According to r²SCAN ΔSCF, a Zn atom (neighbours O at 1.92, 1.97, 2.20 and 2.48 Å; H at 1.66 Å; nearest metal Zn at 2.75 Å; 1.66 Å from the defect) at an O vacancy holding one H (charge +1; as H on metal; the missing O was bonded to 5 Zn; nearest metals Zn at 1.9 Å, Zn at 2.0 Å, Zn at 2.1 Å, Zn at 2.4 Å and Zn at 2.5 Å) in a-InZnO (In:Zn = 1:2) (remark: not checked against measurements; a learned potential made the glass; without the cell's charged background, about 0.2 eV higher per unit of positive charge) has a Zn 2p core-level shift (CLS) from the mean Zn binding energy in the pristine film of 0.26 eV.
According to LAK ΔSCF on r²SCAN geometries, a Zn atom (neighbours O at 1.92, 1.95, 2.15 and 2.44 Å; H at 1.65 Å; nearest metal In at 3.03 Å; 1.65 Å from the defect) at interstitial H (charge -1; as H on metal; nearest metals Zn at 1.6 Å, Ga at 1.7 Å, Ga at 3.2 Å, Ga at 3.5 Å and Zn at 3.6 Å) in amorphous In-Ga-Zn oxide (In:Ga:Zn = 2:3:1) (remark: not checked against measurements; a learned potential made the glass; usually not the lowest form at this charge; without the cell's charged background, about 0.2 eV higher per unit of positive charge) has a Zn 2p core-level shift (CLS) from the mean Zn binding energy in the pristine film of -0.40 eV.
According to r²SCAN ΔSCF, a Zn atom (with a share of the trapped electrons; neighbours O at 1.93, 2.00 and 2.12 Å; nearest metal Ga at 2.56 Å; 1.77 Å from the defect) at an O vacancy (charge 0; the missing O was bonded to 1 Ga and 2 Zn; nearest metals Ga at 1.5 Å, Zn at 1.8 Å, Zn at 2.1 Å, Ga at 2.8 Å and Ga at 3.3 Å) in amorphous Ga-Zn oxide (Ga:Zn = 1:1) (remark: not checked against measurements; a learned potential made the glass) has a Zn 2p core-level shift (CLS) from the mean Zn binding energy in the pristine film of -0.10 eV.
According to HSE06 ΔSCF on r²SCAN geometries, a Zn atom (neighbours O at 1.93, 1.95 and 2.07 Å; H at 1.68 Å; nearest metal Ga at 3.03 Å; 1.68 Å from the defect) at an O vacancy holding one H (charge -1; as H on metal; the missing O was bonded to 2 In, 1 Ga and 1 Zn; nearest metals In at 1.7 Å, Ga at 1.8 Å, Zn at 2.3 Å, In at 2.5 Å and Zn at 3.8 Å) in amorphous In-Ga-Zn oxide (In:Ga:Zn = 4:1:1) (remark: not checked against measurements; a learned potential made the glass; metals trap two of the electrons, and in HSE06 such forms are almost never as stable as charge +1; without the cell's charged background, about 0.2 eV higher per unit of positive charge) has a Zn 2p core-level shift (CLS) from the mean Zn binding energy in the pristine film of -0.35 eV.
At the r²SCAN ΔSCF level, a Zn atom (with a share of the trapped electrons; neighbours O at 1.93, 1.95 and 2.08 Å; nearest metal Zn at 2.44 Å; 1.69 Å from the defect) at an O vacancy with one H 3.7 Å away (charge -1; as H on metal; the missing O was bonded to 4 Zn; the metals nearest to the vacant site are Zn at 1.3 Å, Zn at 1.7 Å, Zn at 1.7 Å, Zn at 2.8 Å and In at 3.3 Å) in amorphous In-Zn oxide (In:Zn = 1:3) (remark: not checked against measurements; a learned potential made the glass; it may ionize in a larger cell; metals trap two of the electrons, and in HSE06 such forms are almost never as stable as charge +1; includes a lasting rearrangement of the glass; without the cell's charged background, about 0.2 eV higher per unit of positive charge) shows a Zn 2p core-level shift (CLS) from the mean Zn binding energy in the pristine film of -0.24 eV.
At the r²SCAN ΔSCF level, a Zn atom (neighbours O at 1.91, 1.97, 2.02 and 2.16 Å; nearest metal Zn at 2.77 Å) in a-GaZnO (Ga:Zn = 1:5) (pristine, quenched model 3) (remark: not checked against measurements; a learned potential made the glass) shows a Zn 2p core-level shift (CLS) from the mean Zn binding energy in the pristine film of -0.31 eV.
At the PBEsol ΔSCF on HSE06 geometries level, a Zn atom (bonded to 4 O at 1.93 to 2.18 Å; 5.1 Å from the defect's centre; 2.1 Å into the amorphous SiO2 from the interface) at an O vacancy with added H (charge +3; 3.0 Å into the amorphous InGaZnO4 from the interface) in a stack of SiO₂ on InGaZnO₄ (both amorphous) (remark: atoms' shifts narrowly missed their lab check; one small model of the interface; includes a wider rearrangement of the stack; an unsure alignment; atoms move off their sites; the passivant doesn't stay bonded at the defect; a final state kept from drawing electrons into an empty level) shows an EB(Zn 2p, with defect) − EB(Zn 2p, same atom without defect) of 2.44 eV, a Zn 2p chemical shift due to initial-state effects, relative to the same atom in the defect-free system of 2.15 eV and a final-state (screening) contribution to the Zn 2p binding energy shift relative to the same atom in the defect-free structure of 0.29 eV.
According to LAK ΔSCF on r²SCAN geometries, a Zn atom (with a share of the trapped electrons; neighbours O at 1.99, 2.02 and 2.13 Å; nearest metal Zn at 2.50 Å; 1.62 Å from the defect) at an O vacancy (charge 0; the missing O was bonded to 1 In and 2 Zn; nearest metals Zn at 1.6 Å, Zn at 1.6 Å, In at 2.1 Å, Zn at 2.8 Å and In at 3.0 Å) in a-InGaZnO (In:Ga:Zn = 1:1:2) (remark: not checked against measurements; a learned potential made the glass) has a Zn 2p core-level shift (CLS) from the mean Zn binding energy in the pristine film of -0.20 eV.
At the HSE06 ΔSCF on r²SCAN geometries level, a Zn atom (neighbours O at 1.96, 2.04, 2.04, 2.07 and 2.25 Å; nearest metal Ga at 3.03 Å; 3.2 Å from the defect) at an O vacancy (charge +2; the missing O was bonded to 1 In, 2 Ga and 1 Zn; nearest metals In at 2.4 Å, Ga at 2.5 Å, Zn at 2.7 Å, Ga at 2.8 Å and Zn at 3.2 Å) in a-InGaZnO (In:Ga:Zn = 1:4:1) (remark: not checked against measurements; a learned potential made the glass; includes a lasting rearrangement of the glass; without the cell's charged background, about 0.2 eV higher per unit of positive charge) shows a Zn 2p core-level shift (CLS) from the mean Zn binding energy in the pristine film of -0.21 eV.
At the HSE06 ΔSCF on r²SCAN geometries level, P substituting for Se (P_{Se}) in SeZn (charge -1, atom: Zn with 1 P at 2.28 Å and 3 Se at 2.50 Å, 2.3 Å from the defect) (remark: such values missed their lab check, which had only other elements) shows a Zn 2p core-electron binding energy shift (ΔCEBE) relative to the pristine lattice of -0.79 eV.
At the HSE06 ΔSCF on r²SCAN geometries level, the nearest metal to an H on metal at an O vacancy holding two H (charge 0) in amorphous In-Ga-Zn oxide (In:Ga:Zn = 3:1:1) (remark: not checked against measurements; a learned potential made the glass; some sites aren't minima in HSE06; some sites include a lasting rearrangement of the glass) shows a Zn 2p ⟨ΔEb⟩ over 7 Zn sites (zero at the mean Zn binding energy of the film without defects) of 0.09 eV, a lowest Zn 2p binding energy shift among 7 Zn sites with respect to the Zn average in the defect-free film of -0.21 eV, a Zn 2p core-level binding energy shift relative to the Zn average in the defect-free film (maximum over 7 sites where the atom is Zn) of 0.51 eV and a 1-standard-deviation spread of the Zn 2p XPS chemical shift over the 7 sites at which that atom is zinc of 0.24 eV.
According to HSE06 ΔSCF on r²SCAN geometries, the nearest metal to an H on metal at an O vacancy holding two H (charge +2) in a-InZnO (In:Zn = 1:5) (remark: not checked against measurements; a learned potential made the glass; without the cell's charged background, about 0.2 eV higher per unit of positive charge; some sites include a lasting rearrangement of the glass) has a Zn 2p ⟨ΔEb⟩ over 5 Zn sites (zero at the mean Zn binding energy of the film without defects) of 0.26 eV, a lowest Zn 2p binding energy shift among 5 Zn sites with respect to the Zn average in the defect-free film of 0.12 eV and a Zn 2p core-level binding energy shift relative to the Zn average in the defect-free film (maximum over 5 sites where the atom is Zn) of 0.39 eV.